Simulation summary

Crystal, Symmetry, Case, Method, Enthalpy relative to the Cmcm phase [meV per atom]
RbHS, Cmcm, "at 3 GPa, started as Ama2", BEEF-vdW, 0.000